Computed values

| compound | space group | system | method | remark | result |
|---|---|---|---|---|---|
| TaWSe₄ | No. 51 | neutral tungsten on the selenium site (next to 2 Ta and 1 W), supercell size: 24 atoms | HISS | - | electronic density of states near the Fermi level (within about 0.4 eV) 0.199 states/eV per atom |
| HfRuFeGa | F-43m | neutral Fe-on-Ru antisite, 32-atom cell | DFT (PBEsol) | - | electronic density of states near the Fermi level (within about 0.4 eV) 0.967 states/eV per atom; spin polarisation in the vicinity of the Fermi level -52.00 %; net spin magnetisation per cell 6.745 μ_B; largest on-site spin moment 1.223 μ_B |
| Mg₃Y₃Pt₂Al | No. 157 | - | MS-B86bl | - | electronic density of states near the Fermi level (within about 0.4 eV) 0.666 states/eV per atom |
| La2CuZn4Al3 | P-4m2 | - | HISS | - | electronic density of states near the Fermi level (within about 0.4 eV) 0.383 states/eV per atom; isotropic shear modulus μ (Hill approximation) 45.79 GPa; E_VRH 114.3 GPa; single-crystal elastic constant C11 141.0 GPa; single-crystal elastic constant C12 28.06 GPa; single-crystal elastic constant C13 57.36 GPa |
| BaCuZnAl | R3m | Si substituting for Al, 1 in 8 | r2SCAN+SOC | - | electronic density of states near the Fermi level (within about 0.4 eV) 0.523 states/eV per atom |
| Sc₈CS₄ | No. 166 | neutral interstitial argon, supercell size: 26 atoms | r2SCAN meta-GGA | - | electronic density of states near the Fermi level (within about 0.4 eV) 0.523 states/eV per atom |
| luzonite Cu₃AsS₄ | - | molybdenum atom occupying an arsenic lattice site, substitution level 1/4 | r2SCAN meta-GGA | - | electronic density of states near the Fermi level (within about 0.4 eV) 0.238 states/eV per atom |
| AgInSe₂ | No. 156 | tellurium atom occupying a selenium lattice site (next to 3 Ag and 1 In), substitution level 1/18 | r2SCAN meta-GGA | - | electronic density of states near the Fermi level (within about 0.4 eV) 0.175 states/eV per atom |
| Mn₁₂Ge₅ | No. 155 | neutral manganese vacancy defect (9-fold site), supercell size: 34 atoms | r2SCAN+rVV10 | - | electronic density of states near the Fermi level (within about 0.4 eV) 0.662 states/eV per atom; spin polarisation in the vicinity of the Fermi level -46.49 %; net spin magnetisation per cell 80.29 μ_B; largest on-site spin moment 3.858 μ_B |
| TiFeNiAl | No. 216 | neutral nickel vacancy defect, supercell size: 32 atoms | DFT (PBEsol) | - | electronic density of states near the Fermi level (within about 0.4 eV) 0.621 states/eV per atom; spin polarisation in the vicinity of the Fermi level 3.90 %; net spin magnetisation per cell 1.175 μ_B |
| Zr3NbCu2 | P4/mmm | Ta substituting for Nb, 1 in 4 | HSE06 hybrid DFT | doubtful: the result may owe much to the strain of another method's geometry | electronic density of states near the Fermi level (within about 0.4 eV) 0.871 states/eV per atom |
| Sc₄SbTe₃ | No. 12 | selenium atom occupying a tellurium lattice site (site 1 of 2), substitution level 1/18 | DFT-LDA | - | electronic density of states near the Fermi level (within about 0.4 eV) 0.722 states/eV per atom |